DFT results

1. Al3Sc (space group Pm-3m, #221), vacancies created by randomly removing Al atoms, mean over directions with stationary atoms, defect-to-lattice-site ratio 2.9:100, or 4% of the aluminum positions: PBEsol + Kubo-Greenwood (remark: not checked against measurements) residual resistivity 29.6 μΩ cm, residual resistivity per defect concentration 10 μΩ cm per % of sites
2. IrAl (space group Pm-3m, #221), randomly located hydrogen interstitial defects (H_i), 2.8 defects per 100 lattice sites, static lattice, directionally averaged: LDA + Kubo-Greenwood on PBEsol geometries (remark: not checked against measurements; over 15% unsure, as the sampled cells differ; the extrapolation to zero broadening is over 20% unsure; spin-orbit coupling, which is left out, would probably raise it) residual resistivity 20.1 μΩ cm, residual resistivity per defect concentration 7.1 μΩ cm per % of sites
3. Mo (space group Im-3m, #229), Al randomly substituted for Mo, 6.0 defects per 100 lattice sites, static lattice, directionally averaged: r²SCAN + Kubo-Greenwood on PBEsol geometries (remark: not checked against measurements) residual resistivity 40.1 μΩ cm, residual resistivity per defect concentration 6.7 μΩ cm per % of sites